Computed values

LDA gives BaPbZr2O6 [R3] (remark: doubtful: it includes the strain energy of another functional's geometry) an alloy formation enthalpy from the R-3 parent compounds PbZrO3 and BaZrO3 of -6.434 meV atom⁻¹.